DFT results

alpha-GeTe (R3m), W on Ge's site by DFT-HSE06 (remark: this charge state isn't settled) => W–Te nearest-neighbour bond length for charge +1 2.80 angstrom, tungsten displacement from the lattice site in the +1 charge state 0.30 angstrom, W–Ge nearest-neighbour bond length for charge -2 2.64 angstrom, tungsten displacement from the lattice site in the -2 charge state 0.68 angstrom